First-principles data

- Ni4GeSi [P4mm], Pt substituting for Ni (12-fold site), 1 in 16: DFT (PBEsol) energy of substitution 0.36 eV